Task: estimate the rev-vdW-DF2//r2SCAN+rVV10 result for the reaction N-AlMe(OiPr)* + NH3 → N-Al(NH2)(OiPr)* + CH4 (co-reactant's ligand exchange; following N-H* + AlMe2(OiPr) → N-AlMe(OiPr)* + CH4; the grafted Al is bonded to one N and two NH2 of the surface) on β-Si$_3$N$_4$ (0001) surface with NH$_2$ and NH densities of 6.0 and 6.0 nm⁻², respectively (1.50 nm² surface cell) (remark: not checked against measurements).
Answer: reactant adsorption energy (negative if bound) -0.35 eV, overall reaction energy, from separated reactants to separated products -0.86 eV, energy of the adsorbed products relative to the separated reactants, before desorption -1.00 eV and E$_{des}$ (product) 0.14 eV

Task: estimate the PBEsol result for an adsorbed Cu 6-mer on O-modified Mo(110) (2×1 adlayer, θ = 1/2, threefold-coordinated sites) (putative global minimum, unreacted with the surface) (remark: the same calculation in r2SCAN+rVV10 missed its lab check; a larger cell may hold a lower, longer shape).
Answer: energy released per atom when isolated adatoms aggregate into the cluster (positive if exothermic) 0.26 eV, reaction energy for cluster(N) → cluster(N−1) + isolated adatom, all adsorbed 0.31 eV, formation energy per atom with respect to bulk metal 0.80 eV, energy released per atom on forming the adsorbed cluster from free gas-phase atoms (positive if exothermic) 3.27 eV and fragmentation energy into adsorbed clusters of 3 and 3 atoms -0.08 eV

Q: What does ωB97X-V give for the transition state (TS) of MoOF$_4$(g) + SiH(OSiH$_3$)$_3$(g) → MoH(O)F$_3$(g) + SiF(OSiH$_3$)$_3$(g) (singlet path; second reactant: a molecular model of a hydride; surface modeled: silica)?
A: The absolute value of the imaginary frequency is 144 cm⁻¹, the molybdenum–silicon interatomic distance for the additional bond joining the reactants is 3.05 Å, the Mo-Si MBO (additional reactant–reactant bond) is 0.23 and the sum of Hirshfeld charges on the atoms of the first reactant is 0.03 e.

Task: estimate the harmonic transition-state theory on r2SCAN+rVV10//rev-vdW-DF2 result for the reaction Ru(PF2)(PF3)2* → Ru(PF2)(PF3)* + PF3* on Ru(0001) (remark: the same calculation in rev-vdW-DF2 missed its lab check on barriers; an earlier saddle may be higher).
Answer: lg(k$_{fwd}$/s⁻¹) at 200 °C 9.5, lg(k$_{fwd}$/s⁻¹) at 300 °C 10.0, lg(k$_{fwd}$/s⁻¹) at 400 °C 10.4 and log10 of the backward rate constant in site⁻¹ s⁻¹ at 300 °C and unit coverages 5.8

Q: What does r2SCAN give for an O atom (bonded to 1 Ga and 2 Zn; 2.13 Å from the defect) at interstitial H (charge -1; as a hydroxyl; nearest metals Zn at 2.4 Å, Zn at 2.6 Å, In at 2.8 Å, In at 2.8 Å and In at 2.9 Å) in InGaZnO$_4$ (amorphous) (remark: not checked against measurements; a learned potential made the glass; it may ionize in a larger cell; metals trap two of the electrons, and in HSE06 such forms are almost never as stable as charge +1; without the cell's charged background, about 0.2 eV higher per unit of positive charge; with the core hole its sign may differ)?
A: The initial-state ΔBE(O 1s) vs. the O mean in the defect-free film is -0.22 eV and the O 1s binding energy shift in the initial-state approximation, relative to the same atom without the defect is 0.36 eV.

Q: What does DD-r2SCAN + one-dimensional multiphonon theory with HSE06 coupling give for a P-on-Al substitution (P$_{\mathrm{Al}}$) in alpha-Al$_2$O$_3$ (μ$_{tot}$(q = -1) = 1 μB, μ$_{tot}$(q = -2) = 0 μB) (remark: such values missed their lab check badly, and real capture can be far faster)?
A: The σ$_n$(T = 300 K) for direct multiphonon capture of an electron at a defect of charge -1 is 7.4e-20 cm².

Task: estimate the RPBE//ωB97M-V result for the gas-phase reaction Sc(acac)3 → Sc(CH3C(O)CHC(CH2)O)(acac) + Hacac (Hacac: acetylacetone (enol), acac: acetylacetonate) (remark: the same calculation in ωB97M-V missed its lab check on main-group barriers; the saddle lies below the separated products).
Answer: activation enthalpy ΔH‡ at 298 K, one step 186.3 kJ/mol

Task: estimate the r2SCAN+rVV10 result for the reaction Be (adatom) + Ga (top layer) → Be (top layer) + Ga (adatom) (an adatom's exchange into the top layer) on adsorbate-free GaSb(110) (1.58 nm² surface cell) (remark: not checked against measurements).
Answer: reaction energy -0.54 eV